DFT results

[r2SCAN+rVV10] a shorted capacitor of tetragonal (P4mm) BaTiO3 (001) between TiC(001) electrodes, 17 cation planes thick, ending in BaO, rock-salt TiC strained to fit the film, abrupt single-domain model, at the interface that the polarization points away from (remark: not checked against measurements; the electrode is strained by up to 8.2%): interfacial Ba–C contact density (Ba in the film, C in the electrode) = 25.4 per nm², d_min(Ba_film–C_electrode) = 3.40 Å, average Ba(film)–C(electrode) contact distance = 3.40 Å